First-principles data

| crystal | symmetry | functional | excess enthalpy over a mechanical mixture of R-3m Bi4Te3 and R-3m Bi4Se3 [meV atom⁻¹] |
|---|---|---|---|
| monoclinic Bi4TeSe2 | No. 12 | GFN1-xTB (tight binding) | 1.855 |